DFT results

formula & space group & case & method & result \\
\hline
In$_{4}$P$_{2}$AsSb & Cm, no. 8 & - & GGA-PBEsol & volume per atom 28.3 A^3/atom \\
AgTlSe(010) & Pnma, no. 62 & film thickness 9.2 Å & DFT-LDA & valence band maximum below the vacuum level 5.09 eV \\